DFT results

Formula; System; Theory; Σq_IAO(outer H2O) [e]
aqueous [Ge(C6H5O3)(OH)5]²⁻; "octahedral, singlet, ligand bound by 1 phenolic O; ligand, in any protonation state: maltolate"; ωB97M-V/SMD//B3LYP-D4 with 12 explicit outer waters; -0.76
aqueous-phase [Al(C2H4NO2)(H2O)4]2+; "octahedral, singlet, ligand bound by 1 amine N and 1 carboxyl O; ligand, in any protonation state: glycinate"; ωB97M-V/SMD//B3LYP-D4 with 12 explicit outer waters; 0.62
aqueous [Bi(C2H7O7P2)(H2O)7]²⁺; "dodecahedral, singlet, ligand bound by 1 phosphoryl O, protonated at alcohol O and phosphoryl O ×3; ligand, in any protonation state: 1-hydroxyethane-1,1-diphosphonate"; ωB97M-V/SMD//B3LYP-D4 with 12 explicit outer waters; 0.59
aqueous-phase [Y(C2H7O7P2)(H2O)6]2+; "square antiprismatic, singlet, ligand bound by 2 phosphoryl O, protonated at alcohol O and phosphoryl O ×3; ligand, in any protonation state: 1-hydroxyethane-1,1-diphosphonate"; ωB97M-V/SMD//B3LYP-D4 with 12 explicit outer waters; 0.67
[CeF4(H2O)3]- in aqueous media; capped trigonal prismatic, doublet; ωB97M-V/SMD//B3LYP-D4 with 12 explicit outer waters; -0.24
[Ce(C6H6O7)(H2O)6]+ (solvent: water); "capped square antiprismatic, doublet, ligand bound by 1 alcohol OH and 2 carboxyl O, protonated at carboxyl O and coordinated alcohol O; ligand, in any protonation state: citrate"; ωB97M-V/SMD//B3LYP-D4 with 12 explicit outer waters; 0.37
[Zr(C4H4O6)(OH)(H2O)4]+ (solvent: water); "pentagonal bipyramidal, singlet, ligand bound by 1 alcohol O and 1 carboxyl O, protonated at alcohol O and carboxyl O; ligand, in any protonation state: L-tartrate"; ωB97M-V/SMD//B3LYP-D4 with 12 explicit outer waters; 0.39
[Mn(H2PO4)2(H2O)4] dissolved in water; "octahedral, sextet, ligand bound by 2 phosphoryl O, protonated at phosphoryl O ×4; ligand, in any protonation state: phosphate"; ωB97M-V/SMD//B3LYP-D4 with 12 explicit outer waters; 0.24
[Ga(C2H3O2)3(H2O)3] dissolved in water; "octahedral, singlet, ligand bound by 3 carboxyl O; ligand, in any protonation state: acetate"; ωB97M-V/SMD//B3LYP-D4 with 12 explicit outer waters; 0.07
[NiCl4(H2O)2]- in aqueous media; octahedral, doublet; ωB97M-V/SMD//B3LYP-D4 with 12 explicit outer waters; -0.09
aqueous [PtCl(OH)2(H2O)]⁻; square planar, singlet; ωB97M-V/SMD//B3LYP-D4 with 12 explicit outer waters; -0.30
aqueous [Cd(SO4)(OH)(H2O)3]⁻; "trigonal bipyramidal, singlet, ligand bound by 1 sulfuryl O; ligand, in any protonation state: sulfate"; ωB97M-V/SMD//B3LYP-D4 with 12 explicit outer waters; -0.16
aqueous-phase [Y(C2HO4)(H2O)6]2+; "square antiprismatic, singlet, ligand bound by 2 carboxyl O, protonated at carboxyl O; ligand, in any protonation state: oxalate"; ωB97M-V/SMD//B3LYP-D4 with 12 explicit outer waters; 0.61